{"compound": "Ti2Ge", "space_group": "I4/mcm", "system": "(101) surface, 15.6 Å film", "method": "hybrid DFT (HSE06)", "work function Φ [eV]": 3.6}